When C5Ge4Si in R3m is calculated with TPSS (remark: doubtful: it includes the strain energy of another functional's geometry), the formation energy is 0.79 eV per atom.
When CuPt2 in Fd-3m is calculated with PET-OMAD-S (machine-learned potential), the formation energy is 0.27 eV per atom.
We ran r2SCAN+D3(BJ) on S7SeSn2Ti2 in P3m1 and found that its formation energy is -1.03 eV per atom.
When BaCuTe2 in P4/nmm is calculated with DFT (r2SCAN), the formation energy is -1.08 eV per atom.